Calculated properties

compound & space group & system & theory & remark & result \\
\hline
MgZnSe2 & Pmn21 & holes & HSE06 + SOC & - & S (600 K, doping 1e+18 cm⁻³) 640 uV/K; S (600 K, doping 1e+19 cm⁻³) 442 uV/K; S (600 K, doping 1e+20 cm⁻³) 251 uV/K; S (600 K, doping 1e+21 cm⁻³) 95 uV/K \\
InAl$_2$P$_3$ & Cc & electrons in the conduction band & HSE06 + SOC & - & S (600 K, doping 1e+18 cm⁻³) -552 uV/K; S (600 K, doping 1e+19 cm⁻³) -357 uV/K; S (600 K, doping 1e+20 cm⁻³) -179 uV/K; S (600 K, doping 1e+21 cm⁻³) -56 uV/K \\
Ca$_2$Ge$_3$O$_8$ & C2/m & electrons in the conduction band & r2SCAN + SOC & - & S (600 K, doping 1e+18 cm⁻³) -465 uV/K; S (600 K, doping 1e+19 cm⁻³) -271 uV/K; S (600 K, doping 1e+20 cm⁻³) -105 uV/K \\
HfVO$_4$F & C2/m & electrons in the conduction band & r2SCAN + SOC & - & S (600 K, doping 1e+18 cm⁻³) -665 uV/K; S (600 K, doping 1e+19 cm⁻³) -467 uV/K; S (600 K, doping 1e+20 cm⁻³) -272 uV/K; S (600 K, doping 1e+21 cm⁻³) -104 uV/K \\
CoSi3P3 & P21 & electrons & HSE06 + SOC & - & S (600 K, doping 1e+18 cm⁻³) -694 uV/K; S (600 K, doping 1e+19 cm⁻³) -496 uV/K; S (600 K, doping 1e+20 cm⁻³) -301 uV/K; S (600 K, doping 1e+21 cm⁻³) -125 uV/K \\
BiN$_2$F$_3$ & P2$_1$/m & electrons in the conduction band & HSE06 + SOC & - & S (600 K, doping 1e+18 cm⁻³) -748 uV/K; S (600 K, doping 1e+19 cm⁻³) -549 uV/K; S (600 K, doping 1e+20 cm⁻³) -351 uV/K; S (600 K, doping 1e+21 cm⁻³) -152 uV/K \\
HgCd$_7$Te$_8$ & F-43m & electrons in the conduction band & r2SCAN + SOC & The undoped crystal's own electrons and holes change the coefficient by 10 μV/K or more up to 10¹⁸ per cm³ at 900 K, and the second set's often at heavier doping and lower temperature too. Those values hang on the gap, and on giving electrons and holes the same relaxation time. r2SCAN usually makes a gap too narrow. HSE06 gives these bands a gap of 1.00 eV & S (600 K, doping 1e+18 cm⁻³) -261 uV/K; S (600 K, doping 1e+19 cm⁻³) -107 uV/K \\
La$_2$PtO$_4$ & Cmce & electrons in the conduction band & HSE06 + SOC & - & S (600 K, doping 1e+18 cm⁻³) -627 uV/K; S (600 K, doping 1e+19 cm⁻³) -428 uV/K; S (600 K, doping 1e+20 cm⁻³) -230 uV/K; S (600 K, doping 1e+21 cm⁻³) -54 uV/K \\
SrCaGe & Pnma & electrons in the conduction band & r2SCAN + SOC & The undoped crystal's own electrons and holes change the coefficient by 10 μV/K or more up to 10¹⁸ per cm³ at 900 K, and the second set's often at heavier doping and lower temperature too. Those values hang on the gap, and on giving electrons and holes the same relaxation time. r2SCAN usually makes a gap too narrow. HSE06 gives these bands a gap of 0.86 eV & S (600 K, doping 1e+18 cm⁻³) -462 uV/K; S (600 K, doping 1e+19 cm⁻³) -270 uV/K; S (600 K, doping 1e+20 cm⁻³) -118 uV/K; S (600 K, doping 1e+21 cm⁻³) -79 uV/K \\
GaV$_3$O$_9$ & C2/c & hole-type charge carriers & r2SCAN + SOC & The holes are so heavy that they may hop rather than move in bands, which the calculation assumes & S (600 K, doping 1e+18 cm⁻³) 788 uV/K; S (600 K, doping 1e+19 cm⁻³) 589 uV/K; S (600 K, doping 1e+20 cm⁻³) 390 uV/K; S (600 K, doping 1e+21 cm⁻³) 190 uV/K \\
beta-Ag$_2$Te & - & electrons in the conduction band & r2SCAN + SOC & The undoped crystal's own electrons and holes change the coefficient by 10 μV/K or more up to 10¹⁹ per cm³ at 300 K, up to 10¹⁹ at 600 K and up to 10²⁰ at 900 K, and the second set's often at heavier doping and lower temperature too. Those values, of which some even have their sign reversed, hang on the overlap, and on giving electrons and holes the same relaxation time. r2SCAN can close a real gap. HSE06 gives these bands a gap of 0.03 eV & S (600 K, doping 1e+18 cm⁻³) 2 uV/K; S (600 K, doping 1e+19 cm⁻³) -15 uV/K; S (600 K, doping 1e+20 cm⁻³) -46 uV/K \\
chalcopyrite MgSnSb$_2$ & - & electrons in the conduction band & HSE06 + SOC & - & S (600 K, doping 1e+18 cm⁻³) -439 uV/K; S (600 K, doping 1e+19 cm⁻³) -281 uV/K; S (600 K, doping 1e+20 cm⁻³) -174 uV/K; S (600 K, doping 1e+21 cm⁻³) -75 uV/K \\
GaSnF$_4$ & C2/m & hole-type charge carriers & HSE06 + SOC & - & S (600 K, doping 1e+18 cm⁻³) 776 uV/K; S (600 K, doping 1e+19 cm⁻³) 577 uV/K; S (600 K, doping 1e+20 cm⁻³) 378 uV/K; S (600 K, doping 1e+21 cm⁻³) 177 uV/K \\
TaNiTe$_5$ & Cmcm & electrons in the conduction band & r2SCAN + SOC & The undoped crystal's own electrons and holes change the coefficient by 10 μV/K or more up to 10²⁰ per cm³ at 300 K, up to 10²⁰ at 600 K and up to 10²¹ at 900 K, and the second set's often at heavier doping and lower temperature too. Those values hang on the overlap, and on giving electrons and holes the same relaxation time. r2SCAN can close a real gap. HSE06 gives these bands no gap & S (600 K, doping 1e+18 cm⁻³) -2 uV/K; S (600 K, doping 1e+19 cm⁻³) -2 uV/K; S (600 K, doping 1e+20 cm⁻³) -2 uV/K; S (600 K, doping 1e+21 cm⁻³) -4 uV/K \\
HP2-SiS2 & P21/c & holes & HSE06 + SOC & - & S (600 K, doping 1e+18 cm⁻³) 756 uV/K; S (600 K, doping 1e+19 cm⁻³) 558 uV/K; S (600 K, doping 1e+20 cm⁻³) 360 uV/K; S (600 K, doping 1e+21 cm⁻³) 166 uV/K \\
Ga$_3$AlN$_4$ & P-43m & electrons in the conduction band & HSE06 + SOC & - & S (600 K, doping 1e+18 cm⁻³) -399 uV/K; S (600 K, doping 1e+19 cm⁻³) -210 uV/K; S (600 K, doping 1e+20 cm⁻³) -69 uV/K \\
rock-salt ScSb & - & electrons in the conduction band & r2SCAN + SOC & The undoped crystal's own electrons and holes change the coefficient by 10 μV/K or more up to 10²¹ per cm³ at 300 K, up to 10²¹ at 600 K and up to 10²¹ at 900 K, and the second set's often at heavier doping and lower temperature too. Those values hang on the overlap, and on giving electrons and holes the same relaxation time. r2SCAN can close a real gap. HSE06 gives these bands no gap & S (600 K, doping 1e+18 cm⁻³) -10 uV/K; S (600 K, doping 1e+19 cm⁻³) -10 uV/K; S (600 K, doping 1e+20 cm⁻³) -10 uV/K; S (600 K, doping 1e+21 cm⁻³) -14 uV/K \\
SrGaSbO$_5$ & C2/c & hole-type charge carriers & HSE06 + SOC & - & S (600 K, doping 1e+18 cm⁻³) 771 uV/K; S (600 K, doping 1e+19 cm⁻³) 572 uV/K; S (600 K, doping 1e+20 cm⁻³) 374 uV/K; S (600 K, doping 1e+21 cm⁻³) 174 uV/K \\
SmBi$_2$O$_4$I & P4/mmm & electrons in the conduction band & r2SCAN + SOC & - & S (600 K, doping 1e+18 cm⁻³) -424 uV/K; S (600 K, doping 1e+19 cm⁻³) -232 uV/K; S (600 K, doping 1e+20 cm⁻³) -81 uV/K \\
SrTiO$_3$ & P2$_1$/m & hole-type charge carriers & HSE06 + SOC & - & S (600 K, doping 1e+18 cm⁻³) 782 uV/K; S (600 K, doping 1e+19 cm⁻³) 584 uV/K; S (600 K, doping 1e+20 cm⁻³) 386 uV/K; S (600 K, doping 1e+21 cm⁻³) 193 uV/K \\
PrCuSn & P63/mmc & holes & r2SCAN + SOC & The undoped crystal's own electrons and holes change the coefficient by 10 μV/K or more up to 10²¹ per cm³ at 300 K, up to 10²¹ at 600 K and up to 10²¹ at 900 K, and the second set's often at heavier doping and lower temperature too. Those values, of which some even have their sign reversed, hang on the overlap, and on giving electrons and holes the same relaxation time. r2SCAN can close a real gap. In the DFT code and without spin-orbit coupling, HSE06 gives these bands no gap & S (600 K, doping 1e+18 cm⁻³) -14 uV/K; S (600 K, doping 1e+19 cm⁻³) -14 uV/K; S (600 K, doping 1e+20 cm⁻³) -14 uV/K; S (600 K, doping 1e+21 cm⁻³) -9 uV/K \\
BaSi$_6$ON$_8$ & Imm2 & hole-type charge carriers & r2SCAN + SOC & - & S (600 K, doping 1e+18 cm⁻³) 785 uV/K; S (600 K, doping 1e+19 cm⁻³) 587 uV/K; S (600 K, doping 1e+20 cm⁻³) 390 uV/K; S (600 K, doping 1e+21 cm⁻³) 201 uV/K \\
CaMg2Sb2 & P-3m1 & holes & HSE06 + SOC & - & S (600 K, doping 1e+18 cm⁻³) 475 uV/K; S (600 K, doping 1e+19 cm⁻³) 285 uV/K; S (600 K, doping 1e+20 cm⁻³) 133 uV/K \\
Ba2Nb2O7 & Cmc21 & electrons & HSE06 + SOC & - & S (600 K, doping 1e+18 cm⁻³) -659 uV/K; S (600 K, doping 1e+19 cm⁻³) -462 uV/K; S (600 K, doping 1e+20 cm⁻³) -269 uV/K; S (600 K, doping 1e+21 cm⁻³) -115 uV/K \\